a (11-20)-oriented KScSe₂ surface (#166) (film thickness 7.9 Å) was studied in r2SCAN+rVV10, where its surface energy σ equals 0.63 J/m².